First-principles data

According to transition-state theory on ωB97M-V//r2SCAN+rVV10, the reaction OH* + Si(nBu)(OH)3 → C4H11O3Si* + H2O (Si(nBu)(OH)3 = butyltrihydroxysilane) on methyl-terminated amorphous SiO₂ with residual OH (2.8 Si-CH₃ and 1.4 OH per nm²), a model of SiOCH (in-plane cell area 1.45 nm², pressure of the gas 10 Pa) (remark: r2SCAN+rVV10 missed its lab check on sticking probabilities; one patch of a glass that a learned potential made; the slab may have a lower form; with estimated vibrations) has a decadic logarithm of the rate coefficient in s⁻¹ for reaction out of the adsorbed state at 250 °C of -1.6. At the ωB97M-V//r2SCAN+rVV10 level, the reaction O-H* + Ru(EtCp)2 → O-Ru(EtCp)* + EtCpH (Ru(EtCp)2 = bis(ethylcyclopentadienyl)ruthenium) at a full inhibitor layer of aniline (bound by aniline + OH* → C6H6N* + H2O; 2.3 per nm²), less one molecule per cell, on hydroxylated m-ZrO₂(1̄11) with 4.5 × 10¹⁴ bridging OH/cm² (1.33 nm² surface unit cell) (remark: not checked against measurements) shows a final-state energy with products adsorbed, relative to reactants at infinite separation of 0.98 eV. According to rev-vdW-DF2, the reaction HCl* → Cl* + H* on Si-terminated CoSi2(111) precovered with 16.1 Si per nm² (1.12 nm² surface supercell) has a TS Cl···H distance (bond cleavage) of 1.54 Å, a TS imaginary mode frequency with a frozen slab (absolute value) of 578 1/cm, a net adsorbate charge at the transition state from Bader analysis of -0.28 e and a zero-point energy correction to the forward activation energy of -0.08 eV. According to r2SCAN ΔSCF on r2SCAN+rVV10 geometries, a surface Cl atom (bonded to Mo of the adsorbate; 2.4 Å above the adsorbate-free surface's top heavy atom) beside reacted MoO2Cl2 (turned into Cl3MoO2 (with Cl from the slab, on Si)) on Si(100)-(2×1), with one Cl on each dimer atom (coverage 0.85 per nm²) (remark: its lab check passed, but had no case like this; other products may be lower; less sure, as electrons probably drifted into a level that the hole pulls down) has a Cl 2p3/2 core ionization energy (relative to the vacuum level of the surface with no adsorbate, calibrated using one experimental peak) of 204.10 eV.